interstitial F at the Σ3 (111)[1-10] symmetric tilt grain boundary in diamond-cubic Si, most stable site, charge +1, one solute atom per 1.16 nm² / DFT (r2SCAN) (remark: no finite-size charge correction) / shortest F–Si interatomic distance involving the solute 1.75 Å / QTAIM charge of the F solute -0.98 e / Voronoi atomic volume of segregated F 20.5 Å^3